Calculated properties

[CCSD(T)//ωB97X-D3(BJ)] the gas-phase silylation NbI5 + Si2H6 → Nb(SiH3)I4 + SiH3I (remark: not checked against measurements): enthalpy of reaction at 298 K = 5.4 kJ/mol